cubic Y2O3 (Ia-3, cubic), point defect Pd_Y, Wyckoff 8a site, 6-fold coordinated by O, mean neighbour distance 2.28 Å | r2SCAN with HSE06 band edges | upper limit of the stable charge-state range: 1 e | lower limit of the stable charge states: -3 e